Calculated properties

Within r2SCAN with semicore states, an O atom (bonded to 1 Ga and 2 Zn at 1.84 to 1.98 Å) in amorphous 5:1:6 indium-gallium-zinc oxide (defect-free, melt-quenched sample 6) (remark: such values missed their lab check; a learned potential made the glass) is found to have a NQCC C_Q for ¹⁷O of 5.15 MHz.
An O atom (bonded to 3 In; 2.57 Å from the defect) at an O vacancy holding two H (charge +2; as one H on metal and a hydroxyl; the missing O was bonded to 2 In and 2 Ga; nearest metals Ga at 1.8 Å, In at 2.4 Å, Ga at 2.4 Å, In at 2.4 Å and Ga at 3.4 Å) in amorphous In-Ga oxide (In:Ga = 3:1) was studied in DFT (r2SCAN) (remark: not checked against measurements; a learned potential made the glass; without the cell's charged background, about 0.2 eV higher per unit of positive charge; with the core hole its sign may differ), where its initial-state O 1s binding energy relative to the average for oxygen in the defect-free film equals 0.05 eV and its initial-state O 1s core-level binding energy shift relative to the same atom in the defect-free structure equals 0.33 eV.
the C_Si defect near the SiO2/4H-SiC interface, polar-face model 3 (4H-SiC(000-1)/SiO2, C face, interface 2, 1.6 Å inside the SiC, site coordination 4 C) was studied in hybrid DFT (HSE06) (remark: one site in one model; a metastable level; this method missed its lab check), where its E_t − E_v (+2/+1), 4H-SiC equals 0.15 eV, its +2/+1 defect level measured down from the conduction-band bottom of 4H-SiC equals 2.99 eV, its ε(+2/+1) − E_VBM, a-SiO2 equals 2.81 eV, its E_c − E(+2/+1), amorphous SiO2 equals 4.67 eV, its E_t − E_v (+1/0), 4H-SiC equals 0.14 eV and its +1/0 defect level measured down from the conduction-band bottom of 4H-SiC equals 2.99 eV.
the reaction Ti(N(CH3)2)3(Cp)* → Ti(N(CH3)2)2(Cp)* + N(CH3)2* on Si-terminated C54-TiSi2(111) precovered with 17.6 Ti per nm² (simulation cell of 1.82 nm² in the surface plane) was studied in RPBE//rev-vdW-DF2 (remark: the program warned about an electronic state; an adsorbed state may be short-lived; the surface itself rearranges), where its activation barrier relative to the adsorbed reactant equals 0.71 eV.
Within r2SCAN+rVV10, Co_5 on α-cristobalite SiO2(101) with 4.9 Cl/nm² (minimum-energy surface-parallel geometry) (remark: the flat form may be barely stable, or a saddle) is found to have a shortest Co-Co internuclear distance in the cluster of 2.26 Å, a minimum distance to surface Cl atoms of 2.44 Å, an overall charge state of the cluster from Bader charge analysis of 0.14 e, a cluster net spin magnetic moment from Hirshfeld analysis of 10.9 μB and an adhesion energy relative to the free cluster frozen in its supported geometry (positive = bound) of 0.97 eV.
Within r2SCAN+rVV10 + harmonic transition-state theory on rescaled rev-vdW-DF2 geometries and vibrations, bulkward diffusion of H at Co(0001) (ferromagnetic) (H adlayer of 10.5 atoms nm⁻² (5 per cell), least tightly bound atom moving from its most stable site up to 2.15 Å deep into the most stable site between 2.15 and 4.3 Å deep, others staying on the surface, no tunneling) (remark: not checked against measurements) is found to have a base-10 logarithm of the rate constant in s⁻¹ at 200 °C of 5.4, a base-10 logarithm of the rate constant in s⁻¹ at 300 °C of 6.7 and a base-10 logarithm of the rate constant in s⁻¹ at 400 °C of 7.7.
Within hybrid DFT (HSE06), copper incorporated on the titanium sublattice (Cu_Ti) in anatase (TiO2) (spin magnetic moments of 2 and 1 μB in charge states -1 and -2, respectively) (remark: the carrier changes its orbital on the way; the host also self-traps holes; such barriers missed their lab check, and real ones can be far lower) is found to have a classical hole-capture energy barrier from the crossing of the configuration-coordinate curves, initial charge -2 of 0.08 eV and a hole capture barrier from Marcus theory (initial charge state -2) of 0.09 eV.
Within hybrid DFT (HSE06), a vacant Si site near the boundary between Si4O5N2 and a Si(001) substrate (Δz = 3.4 Å into Si from interface 1, site with coordination 4 (all Si)) (remark: one site in one model; a nearby site is lower; a lower state of another sort isn't counted; not converged with the cell's size; this method missed its lab check; includes rebonding) is found to have an ε_vert(-1→-2) − E_V(Si) of 1.45 eV, a lattice relaxation energy following the vertical -1 → -2 transition of 0.32 eV, an ε_vert(-2→-1) − E_V(Si) of 0.88 eV, a lattice relaxation energy following the vertical -2 → -1 transition of 0.25 eV and a configuration coordinate displacement ΔQ for the -1/-2 transition of 2.2 amu^½ Å.
A Mg atom (in C5H5Mg; bonded to 5 C, and to 2 Ge of the surface) of the adsorbed product of the step MgCp2 → Mg(C5H5)* + C5H5* on Ge(100)-p(2×2) (clean, buckled dimers) (adsorbed at a surface density of 0.78 × 10¹⁴ per cm²) was studied in PBEsol ΔSCF on r2SCAN+rVV10 geometries (remark: its lab check passed, but had no case like this; its calibration, in a metal, may not carry over; the product may have lower forms), where its Mg 2p3/2 core-level binding energy (CLBE, from the surface's pre-adsorption vacuum level, aligned to one measured peak) equals 54.81 eV.
A C atom (in C2H6Ga; bonded to 3 H and Ga; one of 2 alike) of the adsorbed product of the step O-H* + GaMe3 → O-GaMe2* + CH4 on Si(100)-(2×1), with one OH and one H on each dimer, and every OH on the same side of the row (coverage 0.85 per nm²) was studied in PBEsol ΔSCF on r2SCAN+rVV10 geometries (remark: not checked against measurements; the surface is metastable, as it has a lower form; the product may have lower forms), where its chemical shift ΔE_b of the C 1s core level relative to C with 3 H and one Ga as bonded neighbours in an isolated Ga(CH3)3 molecule equals -1.27 eV.
Within PBEsol on r2SCAN geometries, gold interstitial migration in ZrB2 (P6/mmm, hexagonal) (remark: not checked against measurements; a lower path may be missing) is found to have an activation energy for migration within the (001) plane of 4.73 eV, an upper bound on the barrier to 3D long-range migration, E_m of 4.84 eV and an interstitial migration energy E_m along a path that never takes a substitutional site of 0.31 eV.
polar orthorhombic (Pca21) Hf0.5Zr0.5O2 with Sr on 6.25% of the cation sites and W on 6.25% of the cation sites (stress-free, one quasi-random Hf14Zr14Sr2W2O64 cell, uniform polarization reversal through the tetragonal structure) was studied in HSE06 on r2SCAN+rVV10 geometries (remark: not checked against measurements), where its barrier height for polarization switching equals 17.4 meV per formula unit.